Calculated properties

Formula & Symmetry & System & Theory & Remark & Substitution energy [eV] \\
\hline
α-Si3N4 & P31c & S substituting for N (site 2 of 4), 1 in 16 & SCAN & doubtful: it includes the strain energy of another functional's geometry & 6.68 \\
Al$_{4}$PAs$_{2}$Sb & P$\bar{4}$2m & germanium on the phosphorus site, 1 out of 4 & DFT-PBE & doubtful & 1.77 \\
In$_{2}$Sc$_{2}$YN$_{5}$ & Imm2 & oxygen on the nitrogen site (site 1 of 5), 1 out of 15 & DFT-PBE & doubtful: it includes the strain energy of another functional's geometry & -2.19 \\
trigonal selenium & - & iodine substitutional, 1 out of 27 & PBE+D2 & doubtful: it includes the strain energy of another functional's geometry & 0.52 \\
InAlAsBi & R3m & Ge substituting for As, 1 in 7 & r²SCAN+SOC & doubtful: it includes the strain energy of another functional's geometry & 1.06 \\
Ir7Pt & Cmmm & Pd substituting for Pt, 1 in 4 & SevenNet-l3i5 (machine-learned potential) & - & 0.16 \\
HfTiSi2 & P21/m & Mn substituting for Hf, 1 in 8 & MACE-MPA-0 (machine-learned potential) & - & 1.70 \\
technetium (Tc) & Fm$\bar{3}$m & manganese substitutional, 1 out of 27 & PET-OMat-S (machine-learned potential) & - & 0.16 \\
Mo$_{3}$NbCN$_{3}$ & P3m1 & selenium on the nitrogen site (site 2 of 3), 1 out of 12 & DFT (LDA) & doubtful: it includes the strain energy of another functional's geometry & 5.11 \\
SnPb$_{3}$S$_{4}$ & P4/mmm & indium on the tin site, 1 out of 4 & DFT-PBE & doubtful: it includes the strain energy of another functional's geometry & 0.22 \\
SnZrS$_{2}$Se$_{2}$ & P3m1 & bromine on the sulfur site (next to 3 Sn), 1 out of 8 & PBE+D3(BJ) & - & -0.19 \\
Zn$_{4}$CdMgO$_{6}$ & P3m1 & nitrogen on the oxygen site (site 3 of 6), 1 out of 18 & DFT (LDA) & - & 4.87 \\
ordered In$_{0.75}$Ga$_{0.25}$S & P3m1 & tin on the indium site (site 3 of 3), 1 out of 12 & PBE+D3(BJ) & - & 1.21 \\
Hg$_{2}$CdSe$_{3}$ & P3m1 & silver on the mercury site (site 1 of 2), 1 out of 8 & DFT-PBEsol & - & 0.74 \\
Si3GeC4 & P-43m & In substituting for Ge, 1 in 4 & DFT-PBE & doubtful & 2.88 \\
ordered Ge$_{0.75}$Si$_{0.25}$ & R3m & antimony on the germanium site (next to 1 Ge and 3 Si), 1 out of 21 & DFT (LDA) & doubtful & 0.98 \\
SnTiS$_{3}$Se & P3m1 & vanadium on the titanium site, 1 out of 4 & PBE+D3(BJ) & - & 1.68 \\
sodium nitride (Na$_{3}$N) & P6/mmm & oxygen on the nitrogen site, 1 out of 8 & DFT-PBEsol & - & -4.15 \\
ordered Mg$_{0.4}$Zn$_{0.6}$O & R3m & arsenic on the oxygen site (site 3 of 5), 1 out of 20 & DFT-PBE & - & 4.99 \\
Ti$_{2}$ZrPb$_{3}$O$_{9}$ & P4mm & bismuth on the lead site (site 3 of 3), 1 out of 6 & PET-OMat-S (machine-learned potential) & - & 0.97 \\
SnSi & F-43m & As substituting for Sn, 1 in 16 & DFT (LDA) & doubtful: it includes the strain energy of another functional's geometry & 0.61 \\
MoSSe & Pm & iodine on the selenium site (site 2 of 4), 1 out of 8 & PBE+D3(BJ) & - & 1.33 \\
ordered Sn$_{0.25}$Si$_{0.25}$Ge$_{0.5}$ & R3m & gallium on the tin site, 1 out of 7 & PET-OMat-S (machine-learned potential) & - & -0.23 \\
GeSi4 & C2/m & Al substituting for Ge, 1 in 6 & PET-OMAD-S (machine-learned potential) & - & 0.68 \\